cubic BrCl3Li4 (Pm-3m, No. 221) by a fit to the RPA's screening (on r²SCAN's bands) -> screening parameter μ 1.28 Å⁻¹
ZnTe with dopant densities of 10^17.5 cm⁻³ for Sb and 10^17.5 cm⁻³ for S after growth at 700 °C with anion share 0.5 by VASP (PBEsol) -> log10 of the hole concentration in cm⁻³ 18.00, acceptor level measured from the valence-band edge 0.0632 eV, solute supersaturation Δμ -0.318 eV
NaCa3N (P63/mmc) by r²SCAN+rVV10 -> magnetic moment 0.0 μB/atom
tetragonal Ga5MgNi (P4/mmm, No. 123) by r²SCAN -> formation energy -0.2 eV per atom